First-principles data

MnAlO4 [I41md]
functional: r2SCAN+U
formation energy: -2.21 eV/atom

Ag5Sb [Cmmm]
functional: DFT (r2SCAN)
field gradient Vzz (Sb): 4.80 ×10²¹ V/m²
field gradient's asymmetry (Sb): 0.00
quadrupole coupling size (Sb): 63.0 MHz
highest NQR line (Sb): 18.9 MHz

Gd₃Os [#62]
functional: DFT (r2SCAN)
plasma frequency: 1.47 eV
rms Fermi velocity: 1.85 ×10⁵ m/s
resistivity times mean free path: 46.3 ×10⁻¹⁶ Ω m²
lowest plasma frequency: 1.29 eV
highest plasma frequency: 1.61 eV
resistivity times mean free path along best axis: 40.8 ×10⁻¹⁶ Ω m²

ZnGaPS [#160]
functional: DFT (r2SCAN)
distance to the next valence band: 0.00 eV

KNaPu₂Br₈ [#10]
functional: r2SCAN+U
computed band gap: 1.99 eV

Ag₃Au₂Bi₂ [#12]
functional: DFT (r2SCAN)
colour CIELAB (L*): 85
colour CIELAB (a*): 0.00
colour CIELAB (b*): 3
colour CIELAB (C*): 3

K₃Ag₂PbCl₉ [#164]
functional: hybrid DFT (HSE06)
computed band gap: 0.00 eV

C8H9N3O3 [P21]
functional: r2SCAN+rVV10
computed band gap: 1.60 eV